1. beta-SrSi2 (space group I41/amd), r2SCAN structure: LAK + Boltzmann transport with a constant relaxation time (remark: the same calculation in r2SCAN missed its lab check on Hall coefficients for a constant mean free path; a component's sign depends on the scattering that is assumed) ordinary low-field Hall coefficient R$_H$ for B ∥ a at 295 K (negative for electrons) 4.28 ×10⁻¹⁰ m³/C, ordinary Hall coefficient R$_0$ in the low-field limit (T = 295 K, H ∥ c, negative for electrons) 0.325 ×10⁻¹⁰ m³/C, directionally averaged low-field Hall coefficient R$_0$ at T = 295 K 2.96 ×10⁻¹⁰ m³/C
2. Nb$_2$CP MAX phase, at the r2SCAN equilibrium geometry: r2SCAN with spin–orbit coupling + Boltzmann transport with a constant mean free path (remark: not checked against measurements) transverse ordinary magnetoresistance Δρ/ρ$_0$ (three-axis mean, B × mean free path = 100 T·nm) 2.0 %, transverse ordinary magnetoresistance Δρ/ρ$_0$ (three-axis mean, B × mean free path = 1000 T·nm) 50 %, orbital magnetoresistance with field parallel to current (average of three axes, B times mean free path = 100 T nm) 0.41 %, orbital magnetoresistance with field parallel to current (average of three axes, B times mean free path = 1000 T nm) 11 %
3. the gas-phase reaction HCl + Si(NH2)4 → NH3 + SiCl(NH2)3, second reactant: a molecular model of an amino group; surface modeled: silicon nitride: ωB97M-V//ωB97X-D3(BJ) (remark: not checked against measurements) enthalpy of the singlet transition state for step 2 of 2 relative to the separated reactants at 298 K -17.3 kJ mol⁻¹
4. a-SiO$_2$ (4.1 OH/nm²), reaction O-[C3H9Si]* + Hf(OiPr)4 → O-Hf(OiPr)3* + [C3H9Si]OiPr (Hf(OiPr)4 = tetraisopropoxohafnium) at a full inhibitor layer of (dimethylamino)trimethylsilane (bound by SiMe3(NMe2) + H* → SiC3H9* + C2H7N; 2.8 per nm²), lateral cell area 1.45 nm², under 10 Pa of gas: transition-state theory on ωB97M-V//r2SCAN+rVV10 (remark: not checked against measurements; an unconfirmed saddle; one patch of a glass that a learned potential made; the separated products may be too high; the slab has a lower form; with estimated vibrations) log10(net TOF / s⁻¹) at 150 °C, without competing reactions -18.1, log10(net TOF / s⁻¹) at 250 °C, without competing reactions -15.9, log10(net TOF / s⁻¹) at 350 °C, without competing reactions -14.4
5. 4H-SiC (space group P6$_3$mc), B$_\text{i}$, overall spin moment 1 μB when the defect charge is +2, 0 μB when it is +1: DFT-r2SCAN mass-weighted atomic displacement between the relaxed +2 and +1 charge states 1.02 amu^½ Å, maximum ionic displacement between the +2 and +1 charge states 0.18 Å
6. wet-etch reaction in which aqueous HF$_2$⁻ breaks the Ge-Ge bond of germanium modeled as a Ge(GeH$_3$)$_2$(OH)-GeH$_3$ cluster, direct mechanism with no adduct intermediate, 3 additional explicit waters, etchant concentration 1 mol/L: PBE0-D3(BJ)/SMD//B3LYP-D4 (remark: this method missed its lab check; the change with temperature is unreliable; ωB97M-V's barriers for Ge and SiGe are far above those from measured etch rates) log10 of the per-bond transition state theory rate in s⁻¹ at 80 °C in 1 M etchant -8.4
7. diamond cubic Si (space group Fd$\bar{3}$m), (Ag$_\text{Si}$–H$_\text{i}$) defect complex, charge -1, spin 1/2, about Cs symmetry, nucleus: Ag with 1 H at 1.76 Å and 4 Si at 2.36 to 2.79 Å, part of the defect, 2.45 Å from the atom with the most spin: DD-PBE0 on HSE06 geometries (remark: transition-metal guests' couplings missed their lab check; not fully relaxed; the orbital term is left out, and may be large) ¹⁰⁷Ag isotropic hyperfine parameter A$_{iso}$ 13.2 MHz, anisotropic ¹⁰⁷Ag hyperfine constant b (A$_∥$ = a + 2b) -15.8 MHz
8. gaseous IrOBr2⁻, triplet, anion of: dibromooxoiridium: PBE0-D3(BJ)//ωB97X-D3(BJ) (remark: the singlet is spin-contaminated, so the true gap is probably about twice this) singlet–triplet splitting ΔE$_{ST}$ (singlet minus triplet, no ZPE) 0.16 eV
9. I-transfer step from adsorbed CH$_3$CH$_2$I to the Rh(111) surface, CH$_3$CH$_2$I* → C$_2$H$_5$* + I*: rev-vdW-DF2 (remark: this method missed its lab check) energy barrier for the surface reaction from the adsorbed initial state 0.39 eV, transition-state energy referenced to the vapor-phase reactant -0.95 eV
10. C40 TaSi$_2$ (space group P6$_2$22), at the r2SCAN equilibrium geometry: r2SCAN with spin–orbit coupling + Boltzmann transport with a constant mean free path (remark: not checked against measurements) transverse ordinary magnetoresistance Δρ/ρ$_0$ (three-axis mean, B × mean free path = 100 T·nm) 0.69 %, transverse ordinary magnetoresistance Δρ/ρ$_0$ (three-axis mean, B × mean free path = 1000 T·nm) 28 %, orbital magnetoresistance with field parallel to current (average of three axes, B times mean free path = 100 T nm) 0.45 %, orbital magnetoresistance with field parallel to current (average of three axes, B times mean free path = 1000 T nm) 17 %
11. short-circuited TiN(111)/Pca2_1-Hf$_{0.5}$Zr$_{0.5}$O$_2$(001)/TiN(111) heterostructure with each electrode terminated by its Ti plane, 8 cation planes thick, ordered alloy, rock-salt TiN strained to fit the film, abrupt single-domain model, polarization counted from cubic fluorite, with 1/2 F added for each outermost cation at its top interface, at the top electrode: TASK on r2SCAN+rVV10 geometries (remark: the same calculation in r2SCAN+rVV10 missed its lab check; sensitive to spin; includes any change in the interface's bonding) change in the interfacial barrier E$_C$ − E$_F$ on ferroelectric switching (P away from minus toward the electrode) -0.23 eV
12. the reaction CH3CHC* → CH2CHC* + H* on Ru(0001): harmonic transition-state theory on optB88-vdW//rev-vdW-DF2 (remark: the same calculation in rev-vdW-DF2 missed its lab check on barriers) base-10 logarithm of the forward reaction rate constant in s⁻¹ at 200 °C 5.8, base-10 logarithm of the forward reaction rate constant in s⁻¹ at 300 °C 7.0, base-10 logarithm of the forward reaction rate constant in s⁻¹ at 400 °C 7.8, log10 of the reverse rate coefficient in s⁻¹ per surface site at 300 °C, for unit coverages of the reacting species 6.2
13. α-Al$_2$O$_3$ (space group R$\bar{3}$c), Sb$_\text{Al}$, q = -2, Sb relaxed off-site, no electron–phonon scattering, defect density 1e20 cm⁻³: PBEsol (partly with r2SCAN force constants) + T-matrix and Boltzmann transport (remark: the same calculation in r2SCAN missed its lab check on dopants that give free carriers; the defect's scattering is probably a little low; the change in the bonds probably reaches beyond the atoms calculated) mean phonon-defect scattering rate τ⁻¹ at 2 THz from the force-constant perturbation V$_K$ alone 2.4 ns⁻¹, mean phonon-defect scattering rate τ⁻¹ at 3 THz from the force-constant perturbation V$_K$ alone 13 ns⁻¹, mean phonon-defect scattering rate τ⁻¹ at 4 THz from the force-constant perturbation V$_K$ alone 51 ns⁻¹, mean phonon-defect scattering rate τ⁻¹ at 6 THz from the force-constant perturbation V$_K$ alone 320 ns⁻¹, mean phonon-defect scattering rate τ⁻¹ at 8 THz from the force-constant perturbation V$_K$ alone 230 ns⁻¹, mean phonon-defect scattering rate τ⁻¹ at 12 THz from the force-constant perturbation V$_K$ alone 280 ns⁻¹
14. a-In-Zn-O (cation ratio In:Zn = 1:3), Zn atom (neighbours O at 1.96, 1.98, 2.02 and 2.03 Å; nearest metal Zn at 2.67 Å; 3.21 Å from the defect) at interstitial H (charge +1; as a hydroxyl; nearest metals Zn at 2.5 Å, Zn at 2.5 Å, Zn at 2.6 Å, Zn at 2.6 Å and Zn at 2.6 Å): HSE06 on r2SCAN geometries (remark: such values missed their lab check; a learned potential made the glass; includes a lasting rearrangement of the glass) ⁶⁷Zn NQCC (C_Q) -10.3 MHz, η$_Q$ 0.68
15. the reaction tmeda* → CH3N(CH3)CH2CHN(CH3)CH3* + H* on Al/Co-terminated CoAl(110), tmeda: tetramethylethylenediamine: harmonic transition-state theory on RPBE//rev-vdW-DF2 (remark: the barrier may be too low, as DFT didn't follow the whole path; the reactant is unbound in this method, so this means little) base-10 logarithm of the forward reaction rate constant in s⁻¹ at 200 °C 7.0, base-10 logarithm of the forward reaction rate constant in s⁻¹ at 300 °C 8.1, base-10 logarithm of the forward reaction rate constant in s⁻¹ at 400 °C 8.9
16. rutile-type TiO$_2$ with 1 substitutional Al on the Ti sublattice and 1 interstitial H per 8-formula-unit cell, configuration: lowest energy found, geometry: stress-free, space group: P1, axes: ideal rutile with a ≤ b, single domain, 0 K, fixed strain: r2SCAN+rVV10 with PBEsol's Born charges and ε∞ (remark: this method missed its lab check; undoped rutile TiO2 comes out much too soft) effective dielectric constant along the c axis over a ±1 MV/cm field range 118, field-induced polarization at 1 MV/cm along c (stiffer field polarity) 10.21 μC/cm², volumetric energy density stored at a c-axis bias of 1 MV/cm of the stiffer polarity 4.89 J/cm³, field-induced polarization at 1 MV/cm along c (softer field polarity) 10.56 μC/cm², U$_{stored}$ (E = 1 MV/cm, E ∥ c, softer polarity) 5.13 J/cm³
17. the 180° domain wall on (010) in polar orthorhombic (Pca21) Zr0.929Ce0.071O2, with the tetragonal pattern reversed and the polar layers in register, which is locally Pbca, one random arrangement of 168 sites: LDA on r2SCAN+rVV10 geometries (remark: not checked against measurements) wall energy -29 mJ/m², mean barrier for the wall to move one step, held flat (with oxygen crossing the cation plane) 232 mJ/m²
18. single interstitial Na atom in a-Ta$_{50}$C$_{25}$N$_{25}$, starting positions at the largest voids, after relaxation, mean over sites: DFT-r2SCAN (remark: a learned potential made the glass) Bader effective charge of Na at the easiest hop's saddle, positive for electron loss 0.78 e, QTAIM atomic volume of Na at the saddle point of the hop with the smallest migration barrier 7.0 Å3, m_Na at the transition state (TS) of the lowest-barrier hop 0.0 Bohr magnetons, NN distance of Na (saddle point, lowest-barrier hop) 2.20 Å
19. WC (space group P$\bar{6}$m2), Si$_\text{W}$, chemical potentials bounded by the elemental phases or spontaneous vacancy formation, competing compounds not considered: PBEsol on r2SCAN geometries (remark: not checked against measurements) defect formation energy of dissolved Si, W-rich chemical potentials, bulk Si reference 4.16 eV, defect formation energy of dissolved Si, C-rich chemical potentials, bulk Si reference 3.67 eV
20. oxygen monovacancy in a TiN(111)/Hf$_{0.5}$Zr$_{0.5}$O$_2$ (orthorhombic)/TiN(111) trilayer containing 5.6 surplus O atoms per nm², orthorhombic Hf$_{0.5}$Zr$_{0.5}$O$_2$ side of interface 1, 3.9 Å from the outer electrode plane, site with 2 Hf and 1 Zr nearest neighbors, sheet density 6.3×10¹³ cm⁻²: DFT-r2SCAN (remark: one site in one model) change in the electrode's Bader electron count caused by the defect -0.01, shortest Hf-Hf distance across the vacancy 3.28 Å
21. InP (F-43m) at a substitutional Se doping level of 3.1×10²⁰ cm⁻³ (P-site dopant fraction x = 1.56%), periodically repeated neutral impurity, at the pure host's r2SCAN+rVV10 lattice constants, SOC not included: DFT-r2SCAN (remark: not checked against measurements) folding-corrected band slope dE/dk at the Fermi surface relative to the undoped band's 0.98, unfolded spectral weight at the Fermi level 98 %, Se band character at E$_F$ 2.4 %, Fermi-surface band character from the original atom on the dopant site, before substitution 0.6 %
22. diamond-cubic Ge (space group Fd$\bar{3}$m), W$_\text{Ge}$, most stable configuration of each charge state: DFT-r2SCAN defect relaxation volume for q = 0 4.9 Å3, slope of the defect formation energy versus biaxial strain in the (001) plane (tensile positive) for charge state 0 -29 meV/%, dE_f/dε (uniaxial stress ∥ [110], tensile ε > 0, q = 0) -14 meV/%
23. Mo(110) bearing 0.9 terrace Br per nm², etch step *Mo + *Br → MoBr(g) (the Mo is an adatom, and takes Br from the terrace), 1.12 nm² surface cell: transition-state theory on r2SCAN+rVV10 (remark: not checked against measurements; a higher saddle may lie on the way; a lower path may exist; the products lie above the transition state) log10(k/s⁻¹) for barrier crossing at 25 °C 4.4, log10(k/s⁻¹) for barrier crossing at 250 °C 7.9, log10(k/s⁻¹) for barrier crossing at 600 °C 9.8
24. a-SiOCN (11 at.% H, Si$_{40}$O$_{40}$N$_{18}$C$_{10}$H$_{14}$ supercell), reaction Si-C + HF → Si-F + H-C of one molecule with one Si-C bond, one bond selected for low E$_{product}$, r = 1.98 Å, θ(Si–C–X) = 101°/102°/140°, nearest neighbors of attacked Si: 3 O and 1 C, of leaving C: 2 H and 2 Si: r2SCAN on r2SCAN+rVV10 geometries (remark: barely checked against measurements; the glass is a bond-switching model; probably about 0.2 eV too low, to judge by coupled cluster on molecules) energy of the activated complex relative to the free gas and the bare glass 0.93 eV, E$_{TS}$ − E(lowest state of the molecule beside the bond) 1.33 eV
25. amorphous HfO$_2$ with 6.7 F/nm², reaction HfH4* → Hf vacancy + HfH4(g) at a top Hf atom (originally bonded to 5 F and 1 O), 1.19 nm² surface cell: HSE06-D3(BJ)//r2SCAN+rVV10 (remark: not checked against measurements; one patch of a glass that a learned potential made; the surface is metastable, as it has a lower form) E$_{des}$ of the etch product 5.30 eV
26. alpha-Al, F$_\text{i}$ diffusion, path: the lowest for long-range travel: DFT-PBEsol E$_m$ 0.49 eV
27. A-type La$_2$O$_3$, vanadium atom occupying a La lattice site: DD-RSH-CAM (remark: this method missed its lab check) highest stable charge state 2 e
28. the gas-phase dissociation Zn(OH)(acac)⁻ → Zn(acac) + OH⁻, acac: acetylacetonato: ωB97M-V//ωB97X-D3(BJ) (remark: not checked against measurements) dissociation energy D_0 2.83 eV
29. the gas-phase dissociative ionization e⁻ + Si(OMe)3(OiPr) → Si(OMe)3 + OiPr⁺ (rearranged) + 2 e⁻: r2SCAN-D4//ωB97X-D3(BJ) (remark: not checked against measurements) thermochemical threshold at 0 K 10.74 eV
30. Si(CF$_3$)⁻ formation by electron attachment to gas-phase Si(CF$_3$)F with loss of a neutral fluorine atom: B2GP-PLYP-D3(BJ)//ωB97X-D3(BJ) (remark: not checked against measurements) thermochemical threshold at 0 K 4.38 eV
31. gas-phase dissociative ionization e⁻ + BH3(NCMe) → BH3 + MeCN⁺ + 2 e⁻, NCMe: acetonitrile: PBE0-D3(BJ)//ωB97X-D3(BJ) (remark: not checked against measurements) thermochemical threshold at 0 K 12.84 eV
32. H-transfer step from adsorbed CH$_3$CH(CH$_3$)OH to the Cu(111) surface, CH$_3$CH(CH$_3$)OH* → CH$_3$CH(CH$_2$)OH* + H*: harmonic transition-state theory on optB88-vdW//rev-vdW-DF2 (remark: the same calculation in rev-vdW-DF2 missed its lab check on barriers) base-10 logarithm of the forward reaction rate constant in s⁻¹ at 200 °C -3.1, base-10 logarithm of the forward reaction rate constant in s⁻¹ at 300 °C -0.5, base-10 logarithm of the forward reaction rate constant in s⁻¹ at 400 °C 1.4, log10 of the reverse rate coefficient in s⁻¹ per surface site at 300 °C, for unit coverages of the reacting species 7.1, log10 of the reaction probability per gas-surface collision at 300 °C -11.6